Computed values

Within r²SCAN, Nb3Se5 (P1, no. 1) is found to have a lattice constant a of 6.089 Å, a lattice constant b of 7.471 Å and a lattice constant c of 8.282 Å.